Simulation summary

Task: estimate the LDA result for Ga2AlP2Sb [Cm] (on the lattice of Ga2AlP2As).
Answer: theoretical smallest direct gap 0.674 eV

Task: estimate the HSE result for monoclinic Sn3Ge3Se2Te4 [Cm] (at 6 gigapascals).
Answer: theoretical smallest direct gap 0.222 eV

Q: What does PBEsol+D3(BJ) give for AlSb (under uniaxial strain of +2% in the [110] direction)?
A: The theoretical smallest direct gap is 1.599 eV.
When AlSb (F-43m) is measured, the smallest direct gap is 2.22 eV (single crystal, 300 K, p-type, electroreflectance).

Task: estimate the mBJ result for Ag2InBS4 [I-4] (on the lattice of Ag2GaBS4).
Answer: theoretical smallest direct gap 2.570 eV

Task: estimate the HSE result for rhombohedral ordered Cd0.6Mg0.4S0.2Te0.8 [R3m].
Answer: theoretical smallest direct gap 1.307 eV

Task: estimate the r²SCAN result for orthorhombic ordered BaSe0.25Te0.75 [Pmmm].
Answer: theoretical smallest direct gap 2.016 eV

Task: estimate the HLE16 result for monoclinic KTlTeSe4 [Cm] ((001) biaxial strain, ε_∥ = +2.4%, ε_⊥ = 0).
Answer: theoretical smallest direct gap 1.405 eV

Task: estimate the HSE result for rocksalt PbTe (under uniaxial strain of +0.75% in the [110] direction).
Answer: theoretical smallest direct gap 1.220 eV
Measurements on unstrained PbTe (rocksalt, Fm-3m) find a smallest direct gap of 0.32 eV (300 K, direct).

Task: estimate the HSE result for monoclinic Ba2ZnO2Cl2 [C2/m].
Answer: theoretical smallest direct gap 5.735 eV

Q: What does r²SCAN give for InAl2GaAs2Sb2 [Pm] (+1.5% biaxial strain in the (010) plane)?
A: The theoretical smallest direct gap is 0.294 eV.

Task: estimate the rVV10 result for monoclinic YLu2F3Br6 [C2/m] (under uniaxial strain of -1% in the [001] direction).
Answer: theoretical smallest direct gap 3.558 eV

Task: estimate the LDA result for AlBP2 [P-4m2] (on the lattice of AlBAs2).
Answer: theoretical smallest direct gap 0.748 eV